First-principles data

Ru(0001) surface with a 1/4 ML p(2×2) oxygen adlayer in hcp hollow sites, surface Ru atom (bonded to O and 9 Ru, and to Cl of the adsorbate; 1.1 Å below the adsorbate-free surface's top heavy atom; one of 2 alike) beside intact adsorbed TaCl5, areal coverage of 0.99 per square nanometer
functional: r²SCAN on r²SCAN+rVV10 geometries
Bader charge of Ru (ground state): 0.33 e
Bader charge of Ru (with the core hole, counting its charge): 0.01 e